Computed values

At the transition-state theory on optB88-vdW//r2SCAN+rVV10 level, the reaction Si-H* + HfCl4 → Si-HfCl3* + HCl on 4H-SiC(0001), with one H on each top Si atom (0.98 nm² cell, gas at 10 Pa) (remark: r2SCAN+rVV10 missed its lab check on sticking probabilities; on the hexagonally stacked one of this polytype's two terraces; with estimated vibrations) shows a lg(r_net / s⁻¹) per site, competing pathways excluded, T = 150 °C of -29.2, a lg(r_net / s⁻¹) per site, competing pathways excluded, T = 250 °C of -23.7, a lg(r_net / s⁻¹) per site, competing pathways excluded, T = 350 °C of -19.9 and a lg(r_net / s⁻¹) per site, competing pathways excluded, T = 450 °C of -17.2.